Simulation summary

- In3Al3P5Sb [P3m1]: DFT (LDA) mean density of states in a window of roughly ±0.4 eV centred on E$_{F}$ 0.092 states/eV per atom
- Sc6CuAuIn4 [I4/mmm], +3% biaxial strain in the (001) plane: vdW-DF3-opt2 mean density of states in a window of roughly ±0.4 eV centred on E$_{F}$ 0.835 states/eV per atom
- TbMnCoSi2 [I-4m2]: DFT-PBEsol mean density of states in a window of roughly ±0.4 eV centred on E$_{F}$ 1.811 states/eV per atom, spin polarisation near the Fermi level -72.76 %, highest Γ-point phonon frequency of the simulation cell 425.9 cm⁻¹, maximum site-projected spin moment 5.954 μ_B, mixing energy relative to TbMn$_{2}$Si$_{2}$ and TbCo$_{2}$Si$_{2}$ in the I4/mmm structure 28.54 meV/atom
- orthorhombic PdCd$_{3}$ [Fmmm]: r²SCAN+SOC mean density of states in a window of roughly ±0.4 eV centred on E$_{F}$ 0.283 states/eV per atom